Calculated properties

With r2SCAN+rVV10 with HSE06 band edges, we obtain for M'-GdTaO₄(010) deposited on trigonal BaMg₂P₂(0001) (remark: 4f levels left out) a valence band offset Ev(film) − Ev(substrate) of -4.13 eV and a conduction band offset Ec(film) − Ec(substrate) of -0.286 eV.
Calculations on R-3m RbHoO2(10-11) on F-43m GaAs(110) with r2SCAN+rVV10 with HSE06 band edges (remark: 4f levels left out) yield a valence band offset Ev(film) − Ev(substrate) of -1.93 eV and a conduction band offset Ec(film) − Ec(substrate) of 1.83 eV.
With r2SCAN+rVV10 with HSE06 band edges, we obtain for rhombohedral Bi₂Te₂Se(0001) deposited on cubic GaSb(111)A a valence band offset Ev(film) − Ev(substrate) of -1.12 eV and a conduction band offset Ec(film) − Ec(substrate) of -1.44 eV.
Calculations on cubic CdSe(110) deposited on SiC(110) (F4̄3m) with r2SCAN+rVV10 with HSE06 band edges yield a valence band offset Ev(film) − Ev(substrate) of 0.0539 eV and a conduction band offset Ec(film) − Ec(substrate) of -0.780 eV.